Task: estimate the DFT-r2SCAN result for a (001)-oriented Al2Ni3Ge surface (space group P4/mmm, No. 123) (spin polarisation off).
Answer: surface formation energy 1.2 J m⁻²

Q: What does r2SCAN+rVV10 give for a (0001)-oriented Zr4Cs2O9 surface (space group R-3m, No. 166)?
A: The surface formation energy is 0.3 J m⁻².

Task: estimate the DFT-r2SCAN result for a (31-1)-oriented Al15Ga16Si2As31 surface (space group Cm, No. 8).
Answer: surface formation energy 0.8 J m⁻²

Task: estimate the DFT-r2SCAN result for a (01-12)-oriented Ga3Cu3Ir7Ti7Li3Sb4 surface (space group R3, No. 146) (remark: may be polar).
Answer: surface formation energy 1.7 J m⁻²

Task: estimate the r2SCAN+rVV10 result for the (102) surface of AgCuI2 (space group I-42d).
Answer: surface formation energy 0.2 J m⁻²

Task: estimate the DFT-r2SCAN result for a (311)-oriented Ga3Ni20B6 surface (space group Fm-3m, No. 225) (spin polarisation off).
Answer: surface formation energy 2.5 J m⁻²

Task: estimate the r2SCAN+rVV10 result for a (100)-oriented TaTiN3 surface (space group C2/m, No. 12).
Answer: surface formation energy 1.1 J m⁻²

Task: estimate the DFT-r2SCAN result for a (20-21)-oriented Hf2YB6 surface (space group P6/mmm, No. 191).
Answer: surface formation energy 2.9 J m⁻²

Q: What does DFT-r2SCAN give for the (10-1) surface of Sn(PO4)(OH)·H2O (space group P21/c)?
A: The surface formation energy is 0.5 J m⁻².

Q: What does DFT-r2SCAN give for a (110)-oriented Ge2Ta2O9 surface (space group C2/c, No. 15)?
A: The surface formation energy is 1.1 J m⁻².

Q: What does DFT-r2SCAN give for a (100)-oriented V6Sr4Ba6O25 surface (space group P1, No. 1) (remark: perhaps lowered by a distortion)?
A: The surface formation energy is 0.7 J m⁻².

Q: What does DFT-r2SCAN give for a (021)-oriented Li12Nb4O17 surface (space group Cm, No. 8)?
A: The surface formation energy is 0.6 J m⁻².

Task: estimate the DFT-r2SCAN result for a (001)-oriented NiCa2Si3 surface (space group Pmmn, No. 59) (spin polarisation off).
Answer: surface formation energy 0.5 J m⁻²

Q: What does DFT-r2SCAN give for a (001)-oriented Al4GaCo2Zr surface (space group I4/mmm, No. 139)?
A: The surface formation energy is 1.6 J m⁻².

Task: estimate the DFT-r2SCAN result for a (10-10)-oriented Ru3Ni2La surface (space group P6/mmm, No. 191).
Answer: surface formation energy 1.9 J m⁻²

Q: What does r2SCAN+rVV10 give for a (010)-oriented AlGa3In2As6 surface (space group P1, No. 1)?
A: The surface formation energy is 0.7 J m⁻².